DFT results

| formula | symmetry | system | functional | result |
|---|---|---|---|---|
| Ba2Sb | I4/mmm, tetragonal | - | DFT-HSE06 | N(E) within ~0.2 eV of E_F 0.372 states/eV per atom |
| Mn2CoSn | F-43m | -1% biaxial strain in the (111) plane | optB88-vdW | N(E) within ~0.2 eV of E_F 1.402 states/eV per atom; avg. Fermi velocity v_F 2.030 10⁵ m/s |
| TiVAl2 | P4/mmm | - | WC | N(E) within ~0.2 eV of E_F 0.737 states/eV per atom; avg. Fermi velocity v_F 3.191 10⁵ m/s |
| HfTi2SSe5 | P3m1, trigonal | - | PBEsol+SOC | N(E) within ~0.2 eV of E_F 0.240 states/eV per atom |
| Lu2PtAl3 | R-3m, rhombohedral | - | BEEF-vdW | N(E) within ~0.2 eV of E_F 0.566 states/eV per atom |
| NbW2CN2 | Amm2, orthorhombic | - | rMS-RPBEl | N(E) within ~0.2 eV of E_F 0.340 states/eV per atom |
| Ca2NiAuIn4 | Amm2, orthorhombic | - | optB88-vdW | N(E) within ~0.2 eV of E_F 0.412 states/eV per atom |
| Ta4Ti2C3 | P3m1, trigonal | - | HSE12s+SOC | N(E) within ~0.2 eV of E_F 0.549 states/eV per atom |
| LaFeAl4Ge2 | R-3m, rhombohedral | - | DFT-PBEsol | N(E) within ~0.2 eV of E_F 0.550 states/eV per atom; polycrystalline shear modulus in the Voigt-Reuss-Hill approximation 47.67 GPa; isotropic Young's modulus in the Voigt–Reuss–Hill (VRH) scheme 121.4 GPa; elastic tensor component C11 151.4 GPa; elastic tensor component C12 58.33 GPa; elastic tensor component C13 57.94 GPa |
| TiAg | Pmma, orthorhombic | (010) plane strained biaxially by +2.4% | LDA+SOC | N(E) within ~0.2 eV of E_F 1.545 states/eV per atom; maximum spin magnetic moment on a single atom 0.156 μB; maximum on-site orbital magnetic moment (absolute value) 0.002 μB |
| PtAl4Si | P4/mmm, tetragonal | - | DFT-r2SCAN | N(E) within ~0.2 eV of E_F 0.240 states/eV per atom |
| TaCo2B4 | Immm, orthorhombic | - | BEEF-vdW | N(E) within ~0.2 eV of E_F 0.293 states/eV per atom |
| La2BiO2 | I4/mmm, tetragonal | (001) plane strained biaxially by +0.8% | DFT-PBEsol | N(E) within ~0.2 eV of E_F 0.161 states/eV per atom; strain energy 1.253 meV per atom; half-trace of the in-plane stress tensor (compression negative) 1.064 GPa |
| MoPd6Al | P4/mmm, tetragonal | - | DFT-PBEsol | N(E) within ~0.2 eV of E_F 0.663 states/eV per atom; spin polarization ratio near the Fermi energy 19.99 %; polycrystalline shear modulus in the Voigt-Reuss-Hill approximation 91.81 GPa; isotropic Young's modulus in the Voigt–Reuss–Hill (VRH) scheme 240.6 GPa; elastic tensor component C11 300.0 GPa; elastic tensor component C12 171.0 GPa |
| Hf2Ru | P4/mmm, tetragonal | - | DFT (LDA) | N(E) within ~0.2 eV of E_F 0.650 states/eV per atom |
| TaNbCuNi | P4mm, tetragonal | - | AM05 | N(E) within ~0.2 eV of E_F 0.620 states/eV per atom; avg. Fermi velocity v_F 3.133 10⁵ m/s |
| SrAg4Sb2 | R-3m, rhombohedral | - | rVV10 | N(E) within ~0.2 eV of E_F 0.155 states/eV per atom |
| ZrHfNbN3 | P3m1 | - | DFT-HSE06 | N(E) within ~0.2 eV of E_F 0.273 states/eV per atom |
| La2Ni | I4/mcm | - | DFT-r2SCAN | N(E) within ~0.2 eV of E_F 1.039 states/eV per atom; unscreened plasma energy averaged over polarisation directions 3.385 eV; basal-plane Drude plasma energy ħω_p 3.074 eV; c-axis Drude plasma frequency 3.933 eV; bulk resistivity × MFP, directional mean 16.65 10⁻¹⁶ Ω m²; (ρλ)_ab 19.08 10⁻¹⁶ Ω m² |
| Sc2SbBi | P63/mmc | +1.5% biaxial strain in the (0001) plane, other dimensions held | BEEF-vdW | N(E) within ~0.2 eV of E_F 0.232 states/eV per atom; strain energy 4.527 meV per atom; half-trace of the in-plane stress tensor (compression negative) 1.773 GPa |
| Ga2BiSbSe4Te2 | Cm, monoclinic | - | r²SCAN+D3(BJ) | N(E) within ~0.2 eV of E_F 0.031 states/eV per atom |
| CaPtZn2 | P4/mmm, tetragonal | - | rev-vdW-DF2 | N(E) within ~0.2 eV of E_F 0.397 states/eV per atom |
| PtPd5GeSi2 | Amm2 | - | DFT-r2SCAN | N(E) within ~0.2 eV of E_F 0.190 states/eV per atom |
| SrSnC | P4/nmm, tetragonal | fixed SrSnN cell | r²SCAN+rVV10 | N(E) within ~0.2 eV of E_F 0.336 states/eV per atom |
| Ru3Al5 | Cmm2, orthorhombic | - | revTPSS | N(E) within ~0.2 eV of E_F 0.296 states/eV per atom |
| Nb2H | C222, orthorhombic | - | DFT-PBEsol | N(E) within ~0.2 eV of E_F 0.599 states/eV per atom; avg. Fermi velocity v_F 4.940 10⁵ m/s; polycrystalline shear modulus in the Voigt-Reuss-Hill approximation 39.48 GPa; isotropic Young's modulus in the Voigt–Reuss–Hill (VRH) scheme 110.7 GPa; unscreened plasma energy averaged over polarisation directions 6.184 eV; bulk resistivity × MFP, directional mean 7.979 10⁻¹⁶ Ω m² |
| TiNiSi4 | P4/mmm, tetragonal | (100) plane strained biaxially by -1.6% | WC | N(E) within ~0.2 eV of E_F 0.359 states/eV per atom |
| Sn2GePb2 | R-3m, rhombohedral | - | DFT-r2SCAN | N(E) within ~0.2 eV of E_F 0.190 states/eV per atom |
| Ni2Cu3Al3 | P-62m | - | DFT-PBEsol | N(E) within ~0.2 eV of E_F 0.301 states/eV per atom; polycrystalline shear modulus in the Voigt-Reuss-Hill approximation 73.35 GPa; isotropic Young's modulus in the Voigt–Reuss–Hill (VRH) scheme 189.6 GPa; elastic tensor component C11 248.7 GPa; elastic tensor component C12 110.8 GPa; elastic tensor component C13 106.2 GPa |
| Ta2MoAsP2 | Amm2, orthorhombic | - | optB88-vdW | N(E) within ~0.2 eV of E_F 0.467 states/eV per atom |
| Au2HgGeTe4 | I-42m, tetragonal | uniaxial strain ∥ [100]: +1% | OFR2 | N(E) within ~0.2 eV of E_F 0.136 states/eV per atom |
| MgSiSb2 | Cm, monoclinic | - | DFT-PBEsol | N(E) within ~0.2 eV of E_F 0.116 states/eV per atom |